{"formula": "Ra4SO3", "sg": "C2/m, #12", "xc": "r2SCAN+D4", "energy of mixing from RaO and RaS in the P63/mmc structure [meV/atom]": 90.50}